Computed values

| crystal | space group | case | method | remark | result | lab value |
|---|---|---|---|---|---|---|
| MnGa2Al6 | P-62m | - | PBEsol | without LO-TO splitting | highest zone-center phonon frequency 329 cm-1 | - |
| indium(II) sulfide | #164 | - | rev-vdW-DF2 | - | elastic constant C33 30.30 GPa; elastic constant C44 12.72 GPa; Poisson's ratio (Hill average) 0.254 | - |
| VHf$_{2}$TaSi$_{4}$ | #47 | - | r2SCAN | - | volume 16 Å³/atom | - |
| LaAlS$_{3}$ | #167 | - | optB88-vdW | doubtful: the cells may differ in a second way, such as a distortion that only some of them made, so their differences needn't come from the stated change | calculated band gap 1.4 eV | - |
| AgAlGeSe4 | I-4 | - | PET-OMAD-S (machine-learned potential) | without LO-TO splitting | highest zone-center phonon frequency 355 cm-1 | - |
| Hg$_{4}$ZnSeTe$_{4}$ | #119 | - | SOGGA | - | volume 32 Å³/atom | - |
| HfVS$_{3}$Te | #156 | - | TM | - | net magnetic moment 0.2 μB/atom | - |
| galena (lead monosulfide) | - | biaxial ε$_{∥}$ = -0.5%, (110) plane | PBEsol | doubtful: the gap is so narrow that the bands may be crossed or inverted | calculated smallest direct gap 0.162 eV | unstrained PbS (rocksalt, Fm-3m): smallest direct gap = 0.41 eV (300 K, direct) |
| Ti2Mn2Ir2GaSi | C222 | spins up-up-down | SOGGA11 | - | density of states within about 0.4 eV of the Fermi level 0.839 states/eV per atom; spin polarisation near the Fermi level -33.77 %; largest spin moment on one atom 0.407 μB; energy relative to the parallel start -0.002 meV per Mn atom | - |
| In$_{3}$AlAs$_{4}$ | #65 | - | PBEsol | - | volume 22 Å³/atom | - |
| SiP$_{2}$O$_{6}$F$_{2}$ | #147 | biaxial ε$_{∥}$ = +1.5%, (0001) plane | HLE16 | doubtful | hole mass (harmonic mean over directions) 3.260 m_e | - |
| Ba$_{3}$P$_{2}$O$_{2}$Se$_{6}$ | #164 | lattice fixed to that of Ba$_{3}$P$_{2}$O$_{2}$S$_{6}$ | GW (G₀W₀@PBEsol) | - | calculated smallest direct gap 1.946 eV | - |